{"compound": "Cu2AsTeSe2", "space_group": "Cmc21", "method": "DFT (r2SCAN)", "average Bader volume per Cu atom [Å³]": 15.5, "average Bader volume per As atom [Å³]": 23.9, "average Bader volume per Te atom [Å³]": 35.1, "average Bader volume per Se atom [Å³]": 27.2}
{"compound": "ScHf4Fe5", "space_group": "P4/mmm", "method": "DFT (r2SCAN)", "Im ε_inter at ħω = 0.5 eV": 4.6, "Im ε_inter at ħω = 0.75 eV": 6.4, "Im ε_inter at ħω = 1 eV": 14, "Im ε_inter at ħω = 1.25 eV": 19, "Im ε_inter at ħω = 1.5 eV": 24, "Im ε_inter at ħω = 2 eV": 23}
{"compound": "TlPuO3", "space_group": "Fd-3m", "method": "DFT (r2SCAN)", "me* (DOS) [mₑ]": 0.35, "effective conduction band density of states (300 K) [cm⁻³]": 5.3e+18, "spacing of the two lowest conduction bands in the spin channel of the CBM [eV]": 0.23, "spin splitting between the conduction band edges [eV]": 0.08, "hole effective mass mp* [mₑ]": 5.5, "m*_DOS,h [mₑ]": 6.1}
{"compound": "CdInF3", "space_group": "C2/m", "method": "r2SCAN+rVV10", "effective mass of electrons [mₑ]": 0.57}
{"compound": "IrTe2Cl", "space_group": "R3m", "method": "r2SCAN+rVV10", "hole effective mass in the ab plane [mₑ]": 1.6, "mh* (∥ c) [mₑ]": 2.8}
{"compound": "Tl3IF2", "space_group": "P21/m", "method": "r2SCAN+rVV10 shifted to the HSE06 gap", "refractive index in the long-wavelength limit": 2.26, "high-frequency relative permittivity": 5.13, "refractive index at a wavelength of 589 nm": 2.40, "optical birefringence (λ → ∞)": 0.057, "double refraction for 589 nm light": 0.078, "Vd": 12}
{"compound": "ZrTiGa", "space_group": "P4/nmm", "method": "DFT (r2SCAN)", "Im ε_inter at ħω = 3 eV": 15, "Im ε_inter at ħω = 5 eV": 7.0}
{"compound": "V6Mo5Ge", "space_group": "Immm", "method": "DFT (r2SCAN)", "ΔHf [eV/atom]": -0.17}
{"compound": "Sc5Si3", "space_group": "P63/mcm", "method": "DFT (r2SCAN)", "Im ε_inter at ħω = 0.5 eV": 29, "Im ε_inter at ħω = 0.75 eV": 21, "Im ε_inter at ħω = 1 eV": 22, "Im ε_inter at ħω = 1.25 eV": 20, "Im ε_inter at ħω = 1.5 eV": 25, "Im ε_inter at ħω = 2 eV": 20}
{"compound": "Y4NiRu2", "space_group": "R-3m", "method": "DFT (r2SCAN)", "remark": "metallic, and in good metals electrons carry most of the heat", "bulk modulus divided by modulus of rigidity": 2.87, "vl [km s⁻¹]": 4.40, "transverse elastic wave velocity vt [km s⁻¹]": 2.15, "Debye-averaged speed of sound [km s⁻¹]": 2.41, "Debye temperature (ΘD) [K]": 256, "minimum lattice thermal conductivity [W/m-K]": 0.62}
{"compound": "YOsB4", "space_group": "Pbam", "method": "DFT (r2SCAN)", "Y 4d electron count per atom (filled states)": 2.0, "occupied Y 4d band center relative to the Fermi level [eV]": -4.49, "Os 5d electron count per atom (filled states)": 6.7, "occupied Os 5d band center relative to the Fermi level [eV]": -3.73, "B 2p electron count per atom (filled states)": 2.5, "occupied B 2p band center relative to the Fermi level [eV]": -5.17}
{"compound": "ZrSnO4", "space_group": "I41/a", "method": "DFT (r2SCAN)", "electric field gradient Vzz at Zr [×10²¹ V/m²]": 2.91, "EFG asymmetry (Zr)": 0.00, "magnitude of the Zr quadrupole coupling constant [MHz]": 12.4, "highest ν_NQR(Zr) [MHz]": 3.71, "electric field gradient Vzz at Sn [×10²¹ V/m²]": 11.4, "EFG asymmetry (Sn)": 0.00}